DD-PBE0 on HSE06 geometries predicts that Mo on Ti's site in rutile TiO2 (space group P42/mnm) (charge +1, spin 1/2, about Cs symmetry, nucleus: Ti with 6 O at 1.93 to 2.01 Å, 3.61 Å from the atom with the most spin, mean of 2 alike) (remark: not checked against measurements; its structure isn't quite that of the measured centre) has an e²qQ/h of ⁴⁷Ti of -17.9 MHz.

DD-PBE0 on HSE06 geometries predicts that Ba on Hf's site next to Ti on Hf's site in monoclinic HfO2 (space group P21/c) (charge -1, spin 1/2, about C1 symmetry, nucleus: Ti with 6 O at 1.85 to 2.18 Å, part of the defect, 2.97 Å from the atom with the most spin) (remark: not checked against measurements; this charge is never the stable one) has an e²qQ/h of ⁴⁷Ti of -28.0 MHz.

r2SCAN on HSE06 geometries predicts that Mg on Si's site next to Ti on Si's site in beta-Si3N4 (space group P63/m) (charge -1, spin 1/2, about C1 symmetry, nucleus: Ti with 4 N at 1.77 to 1.91 Å, part of the defect, 4.59 Å from the atom with the most spin) (remark: not checked against measurements) has an e²qQ/h of ⁴⁷Ti of -29.1 MHz.

r2SCAN on HSE06 geometries gives the Ti-B pair (Ti_Mg–B_Mg) in cubic MgO (space group Fm-3m) (charge -1, spin 1, about Cs symmetry, nucleus: Ti with 6 O at 2.08 to 2.28 Å and 1 B at 2.17 Å, part of the defect and with the most spin) (remark: not checked against measurements) an e²qQ/h of ⁴⁷Ti of -37.4 MHz.

DD-PBE0 on HSE06 geometries gives the Ti-Al pair (Ti_Hf–Al_Zr) in HfZrO4 (space group Pc) (polar orthorhombic phase, Hf and Zr in alternate (001) planes, charge -2, spin 1/2, about C1 symmetry, nucleus: Ti with 6 O at 2.02 to 2.20 Å, part of the defect and with the most spin) (remark: not checked against measurements) an e²qQ/h of ⁴⁷Ti of 50.1 MHz.

HSE06 predicts that a Ti-for-B substitution in c-BN (charge -1, spin 1, about Td symmetry, nucleus: Ti with 4 N at 1.89 Å, part of the defect and with the most spin) (remark: not checked against measurements) has an e²qQ/h of ⁴⁷Ti of 0.00 MHz.

PBEsol on HSE06 geometries predicts that the Ti-Ga pair (Ti_Zr–Ga_Zr) in monoclinic ZrO2 (charge 0, spin 1/2, about C1 symmetry, nucleus: Ti with 7 O at 1.85 to 2.48 Å, part of the defect, 1.96 Å from the atom with the most spin) (remark: not checked against measurements; a lower, rearranged state exists) has an e²qQ/h of ⁴⁷Ti of 22.9 MHz.